Simulation summary

* product complex for the gas-phase ligand-exchange reaction SnH(CH3)3 + AlH3 → SnH2(CH3)2 + AlH2(CH3), spin singlet: PBE0-D3(BJ)//ωB97X-D3(BJ) (remark: not checked against measurements) enthalpy at 298 K relative to the separated reactants -65.4 kJ/mol
* amorphous HfOF2, ligand transfer F* + BCl3 → Cl* + BFCl2, which hands Cl to a top Hf atom (originally bonded to 6 F), 1.39 nm² slab cell: ωB97M-V//r2SCAN+rVV10 (remark: r2SCAN+rVV10 missed its lab check on barriers; a lower path may exist; a more strongly bound state lies off this path; one site of one small amorphous model; the barrier may be largely the molecule's release from another site) overall barrier (largest rise from any state to a later one, desorption included) 0.55 eV
* amorphous HfF4, ligand transfer F* + Si(CH3)3(NMe2) → NMe2* + SiF(CH3)3, which hands NMe2 to a top Hf atom (originally bonded to 6 F), 1.39 nm² cell: rev-vdW-DF2//r2SCAN+rVV10 (remark: r2SCAN+rVV10 missed its lab check on barriers; one site of one small amorphous model) activation barrier (from the adsorbed state) 1.33 eV, transition-state energy (relative to the separated reactants) -0.04 eV, reverse barrier (from the adsorbed products) 0.74 eV, overall barrier (largest rise from any state to a later one, desorption included) 1.33 eV
* zinc-blende GaP in F-43m, vacancy of Ga next to a vacancy of P, charge -2, atom: Ga with 3 P at 2.41 to 2.49 Å and 1 Ga at 2.96 Å, 2.0 Å from the defect: r2SCAN ΔSCF (remark: such values missed their lab check, which had only other elements; one k-point can split like atoms by about 0.3 eV) core-level Ga 2p binding-energy shift (relative to the perfect crystal) -0.67 eV, initial-state part of the Ga 2p shift (relative to the perfect crystal) -0.53 eV, final-state (screening) part of the Ga 2p shift (relative to the perfect crystal) -0.14 eV
* P-4m2 phase of Si3Ge with thallium substituted for 3.12% of its germanium atoms (3.8×10²⁰ dopants per cm³), ordered alloy, periodic dopants in charge state q = 0, undoped lattice parameters from r2SCAN, w/o SOC: LAK on r2SCAN geometries (remark: the same calculation in HSE06 missed its lab check) computed change in the band gap on doping (between the host-like band edges) -0.171 eV
* the aqueous oxidation of the Ge-H bond of Ge(GeH3)3-H (a cluster model of germanium) by peracetic acid with HF, 3 further explicit waters, etchant at 1 mol/L, its parts already together, one-step oxidation: LC-ωPBE-D3(BJ)/SMD//B3LYP-D4 (remark: this method missed its lab check; the change with temperature is unreliable; B3LYP-D4 and ωB97M-V disagree, so the saddle may be misplaced; ωB97M-V's barriers for Ge and SiGe are far above those from measured etch rates) log10 of the Eyring rate per bond in s⁻¹ (80 °C, 1 mol/L of preassociated etchant) -8.0
* one helium atom introduced into the amorphous TiN structure, without quantum tunnelling, averaged across cells: r2SCAN + harmonic transition-state theory (remark: not checked against measurements; for H in metallic glasses such barriers are mostly above the measured ones; a learned potential made the glass; may be off by several orders of magnitude) log10 of the diffusivity in m²/s (25 °C) -43.6, log10 of the diffusivity in m²/s (100 °C) -36.2, log10 of the diffusivity in m²/s (400 °C) -23.1
* amorphous multicomponent oxide with In, Ga and Zn cations in a mole ratio of 5:1:6, Zn atom (bonded to 4 O; 3.15 Å from the defect) at an O vacancy with one H 3.2 Å away (charge -1; as H on metal; the missing O was bonded to 1 In, 1 Ga and 1 Zn; the metals nearest to the vacant site are In at 1.7 Å, In at 2.0 Å, In at 2.3 Å, Zn at 2.3 Å and Zn at 3.7 Å): HSE06 on r2SCAN geometries (remark: such values missed their lab check; a learned potential made the glass; the structure isn't a minimum in HSE06; metals trap two of the electrons, and in HSE06 such forms are almost never as stable as charge +1) quadrupole coupling C_Q of ⁶⁷Zn 42.3 MHz
* the second intermediate in the aqueous cleavage of the W-O bond of WO2(OH)-OWO2OH (a cluster model of WO3) by oxalic acid, 3 further explicit waters, etchant at 1 mol/L, a path on which the metal first binds the new group; at this point: with the bond whole and a new group other than water on the metal: ωB97M-V/SMD//B3LYP-D4 W-O Wiberg bond order (bond to the leaving group) 0.78, intrinsic atomic orbital charge on the central W 2.06 e, intrinsic atomic orbital charge on the leaving O -0.78 e
* Si on Hf's site near the interface of monoclinic HfO2(001) on amorphous SiO2, 1.3 Å into the monoclinic HfO2 layer from interface 1, 7-fold coordinated by O: HSE (remark: one site in one model; a metastable level; this method missed its lab check) transition level above valence band of monoclinic HfO2 (+1/0) 0.98 eV, transition level below conduction band of monoclinic HfO2 (+1/0) 4.70 eV, transition level above valence band of amorphous SiO2 (+1/0) 1.52 eV, transition level below conduction band of amorphous SiO2 (+1/0) 5.95 eV, transition level above valence band of monoclinic HfO2 (0/-1) 5.46 eV, transition level below conduction band of monoclinic HfO2 (0/-1) 0.22 eV
* fluorite CaF2, P at the F position: HSE emission width at 300 K (hole capture at charge +1) 0.96 eV
* wurtzite AlN in P63mc, Al on N's site, net spin 2 μB at charge 0 and 1 μB at charge -1: DD-r2SCAN (remark: such values missed their lab check) vertical emission energy if radiative (electron capture at charge 0) 1.35 eV, vertical photoionization energy (electron release from charge -1) 2.76 eV, vertical emission energy if radiative (hole capture at charge -1) 3.88 eV, vertical photoionization energy (hole release from charge 0) 5.30 eV
* alpha-quartz O2Si in P3_221, Ga at the Si position complexed with As at the Si position, most favourable atomic arrangement for each defect charge: DD-r2SCAN (remark: not checked against measurements) relaxation volume (charge +1, Fermi level at the valence band top) 2.4 Å³, relaxation volume (charge +1, Fermi level at the conduction band bottom) 23.0 Å³
* six-coordinate site of α-AlF3(01-12), ligand transfer F* + AlCl(CH3)2 → CH3* + AlFCl(CH3), which hands CH3 to a top Al atom (originally bonded to 6 F; already with 2 CH3 in place of as many F), 1.92 nm² slab cell: ωB97M-V//r2SCAN+rVV10 (remark: not checked against measurements; other bonds change too) reaction energy (from the separated reactants to the separated products) 0.63 eV, reaction energy (from the separated reactants to the adsorbed products, before desorption) -1.67 eV, desorption energy of the gaseous product 2.30 eV
* C2H6 adsorbed on aminated monoclinic HfO2(001), with 3.8 bridging NH2 and 3.8 bridging OH per nm², undissociated, 0.95 molecules/nm²: RPBE-D3//r2SCAN+rVV10 (remark: not checked against measurements; the surface is metastable, as it has a lower form) adsorption energy (negative if bound) -0.34 eV
* Ca/Ti co-substituted wurtzite GaN with cation-site fractions of 8.33% Ca and 8.33% Ti, (0001) film, 0% epitaxial strain, one Ga40Ca4Ti4N48 SQS supercell: GGA-PBEsol (remark: not checked against measurements) electromechanical coupling kt² 3.6 %